Crystal & Symmetry & Case & Theory & Volume per atom [Å3/atom] \\
\hline
Hf$_2$SnS$_2$Se$_4$ & P3m1 & at 1 GPa & PET-OMat-S+D3(BJ) (machine-learned potential) & 23.2 \\
BaCaSnO$_4$ & Cmc2$_1$ & - & rigid-ion Morse (force field) & 15.1 \\